When NbReS2Se2 (P-6m2) (+2% uniaxial strain along [1-100]) is calculated with r2SCAN+D3(BJ), the average lateral strain is -0.549 %.
When AgLiTaNbO6 (R3, No. 146) (+2% uniaxial strain along [0001]) is calculated with DFT (PBE), the average lateral strain is -0.488 %.
We ran DFT (PBEsol) on CdCuO2 (P3m1) (+2.4% uniaxial strain along [0001]) and found that its average lateral strain is -1.065 %.
When CaH12O6Br2 (P321) (+1% uniaxial strain along [0001]) is calculated with DFT (PBEsol), the average lateral strain is -0.159 %.
When hexagonal diamond elemental silicon (P63/mmc, No. 194) (+0.8% uniaxial strain along [0001]) is calculated with r2SCAN meta-GGA, the average lateral strain is -0.108 %.
When dialuminum tritelluride (P-3m1, No. 164) (+1.2% uniaxial strain along [11-20]) is calculated with PBE+D3(BJ), the average lateral strain is -0.410 %.
When Hg2STe (P3m1) (+2% uniaxial strain along [0001]) is calculated with DFT (PBEsol), the average lateral strain is -0.649 %.
We ran DFT (PBE) on monoclinic copper difluoride (P21/c, No. 14) (-1.5% uniaxial strain along [001]) (remark: not the ground state; doubtful) and found that its average lateral strain is 0.625 %.
When Ta5Ge3 (I4/mcm, No. 140) (+1% uniaxial strain along [110]) is calculated with DFT (PBE), the average lateral strain is -0.279 %.
We ran DFT (PBEsol) on Ta5MoC3N3 (P3m1, No. 156) (-1% uniaxial strain along [11-20]) and found that its average lateral strain is 0.236 %.
When IrCu (P-6m2, No. 187) (-1.5% uniaxial strain along [1-100]) is calculated with DFT (PBEsol), the average lateral strain is 0.491 %.
When ordered Mg0.5Zn0.5S0.5Se0.5 (P3m1, No. 156) (+0.8% uniaxial strain along [0001]) is calculated with DFT (PBEsol), the average lateral strain is -0.228 %.
We ran DFT-LDA on TiSiO4 (P-6m2) (+3% uniaxial strain along [1-100]) and found that its average lateral strain is -1.207 %.
When BiSbTe3 (R3m) (+2.25% uniaxial strain along [1-100]) is calculated with PBE+D3(BJ), the average lateral strain is -0.743 %.
When FePt2Ni9 (P4/mmm, No. 123) (+1% uniaxial strain along [001]) is calculated with DFT (PBE), the average lateral strain is -0.371 %.
When SrPbNb2O6 (P4/mmm, No. 123) (-1% uniaxial strain along [001]) is calculated with DFT (PBE), the average lateral strain is 0.258 %.